First-principles data

amorphous SiO2 bearing 4.1 silicon-bound CH3 groups per square nanometer, surface O atom (bonded to Si, and to Ga of the adsorbate; 0.5 Å below the adsorbate-free surface's top heavy atom) beside reacted GaMe3 (split into C2H6Ga (on O) and CH3 (on Si)), surface coverage 0.69 nm⁻² by HSE06 ΔSCF on r2SCAN+rVV10 geometries (remark: its lab check passed, but had no case like this; one small patch, and a learned potential made the glass; other products may be lower) → O 1s core ionization energy (relative to the vacuum level of the surface with no adsorbate, calibrated using one experimental peak) 535.92 eV, oxygen 1s core-electron binding energy shift (ΔCEBE) from the same level in the substrate -1.36 eV
Zr2Ni12P7 in P-6, r2SCAN-optimized geometry by r2SCAN → mean Fermi velocity vF 1.97 ×10⁵ m/s
H loss from cyclic CH2CH2CH2CHCH* to cyclic CH2CH2CHCHCH* and adsorbed H on Al-terminated Al3Ti(110) by harmonic transition-state theory on optB88-vdW//rev-vdW-DF2 (remark: the same calculation in rev-vdW-DF2 missed its lab check on barriers) → lg(k_fwd/s⁻¹) at 200 °C 1.7, lg(k_fwd/s⁻¹) at 300 °C 3.5, lg(k_fwd/s⁻¹) at 400 °C 4.8, log10 γ at 300 °C, γ = reaction probability per gas-surface collision -7.8
amorphous InGaZnO4 of low density (4.75 g/cm³), O atom (bonded to 2 In and 1 Zn; 3.00 Å from the defect) at interstitial H (charge -1; as H on metal; nearest metals Zn at 1.7 Å, In at 1.8 Å, Zn at 2.9 Å, In at 3.2 Å and Ga at 3.3 Å) by r2SCAN (remark: not checked against measurements; a learned potential made the glass; usually not the lowest form at this charge; without the cell's charged background, about 0.2 eV higher per unit of positive charge; with the core hole its sign may differ) → O 1s BE shift (initial state only) vs. mean O BE of the defect-free film -0.64 eV, O 1s BE shift (initial state only, same atom, defective minus pristine) -0.26 eV
the Σ31 (651)[-111] symmetric tilt grain boundary in CsCl-type NiAl by PBEsol + Landauer transport (remark: the same calculation in r2SCAN missed its lab check on pure metals' clean boundaries; a lower structure may exist; may depend on the cell's size) → specific resistance (resistance × area) 0.495 fΩ m², average reflection probability R 34.0 %, ballistic Landauer conductance per unit area 0.6875 ×10¹⁵ S/m²
As–Hg pair (neutral atoms, isolated), lowest electronic state found, relative to the separated-atom limit by scalar-relativistic r2SCAN (remark: not checked against measurements) → pair potential V(r) at r = 2.4 Å 0.123 eV, pair potential V(r) at r = 2.6 Å -0.119 eV, pair potential V(r) at r = 2.8 Å -0.168 eV
Ba-doped tetragonal (P42/nmc) Hf0.5Zr0.5O2 with Ba on 9.38% of cation sites and compensating vacancies on 4.69% of O sites, relaxed lattice parameters and positions (zero stress), one Zr15Hf14Ba3O61 SQS, no configurational averaging by HSE06 (remark: the same calculation in r2SCAN+rVV10 missed its lab check; the tetragonal cell is distorted, and is tetragonal only on average) → mean static k value at fixed strain 29.5, ε_min^S (static, smallest principal value) 25.4, intermediate principal static κ at fixed strain 30.2, maximum principal static dielectric constant, strain-clamped 32.7
zinc blende AlN with Sc on 27.1% of the cation sites, stress-free, one quasi-random Al35Sc13N48 cell by HSE06 on r2SCAN+rVV10 geometries (remark: not checked against measurements) → relative energy with respect to the wurtzite phase 102.7 meV per formula unit
Ruddlesden-Popper Sr4Ti3O10 with 1 Sn for Ti in 2 formula units, stress-free, space group C2/m, the ideal Ruddlesden-Popper cell's axes a ≤ b by PBEsol (remark: the same calculation in PBEsol on the r2SCAN+rVV10 structure missed its lab check) → high-frequency dielectric constant along a 5.36, high-frequency dielectric constant along b 5.36, high-frequency dielectric constant along c 5.21
monoclinic HfO2 in P21/c, Cr on Hf's site, charge 0, spin 1, about C1 symmetry, nucleus: Hf with 7 O at 2.05 to 2.26 Å, 3.28 Å from the atom with the most spin by DD-PBE0 on HSE06 geometries → spin density integrated over the atom's Voronoi cell 0.004 electrons
wurtzite AlN in P6_3mc, Ge atom occupying an Al lattice site, ground-state structure at each charge state q by HSE06 (remark: not checked against measurements) → CTL (+1/-1) referenced to the valence band edge, cell volume changed hydrostatically by -1.5% 4.859 eV, CTL (+1/-1) referenced to the valence band edge, cell volume changed hydrostatically by +1.5% 4.690 eV, defect level E(+1/-1) − Ev, (001) biaxial strain of -2% 4.995 eV, defect level E(+1/-1) − Ev, (001) biaxial strain of +2% 4.516 eV, ε(+1/-1) − E_VBM under [100] uniaxial stress at -1% strain 4.819 eV, ε(+1/-1) − E_VBM under [100] uniaxial stress at +1% strain 4.728 eV
glassy Ta2O5, one He atom by r2SCAN+rVV10 (remark: not checked against measurements; a learned potential made the glass; in some cells the barrier is only a lower bound for its path) → overall permeation barrier along the optimal minimum-energy path (MEP) through the glass, referenced to the isolated gas species (5-cell median) 0.81 eV, ZPVE-corrected permeation energy barrier (top of the easiest percolation path through the glass, free gas taken as zero, median over 5 cells) 0.87 eV, median diffusion barrier over 5 cells (highest point on the lowest-barrier path through the glass, relative to the lowest-energy site) 0.83 eV, diffusion barrier including zero-point energy, from the lowest-energy site to the top of the easiest path through the glass (median over 5 cells) 0.86 eV